DFT results

MACE-MPA-0 (machine-learned potential) run on RhNaRb2H6 (No. 164) finished: VRH shear modulus G = 7.15 GPa, VRH-averaged elastic modulus E = 18.59 GPa, elastic stiffness constant C11 = 31.45 GPa, elastic stiffness constant C12 = 13.91 GPa, elastic stiffness constant C13 = 2.25 GPa, elastic stiffness constant C33 = 39.24 GPa
DFT (PBEsol) run on GaHg2CuTe4 (No. 8) finished: VRH shear modulus G = 17.37 GPa, VRH-averaged elastic modulus E = 46.14 GPa, isotropic Poisson ratio (VRH) = 0.328, longitudinal acoustic velocity (polycrystalline average) = 3.082 km/s, aggregate shear-wave velocity VS = 1.560 km/s, Debye temperature ΘD from the average sound velocity = 166.8 K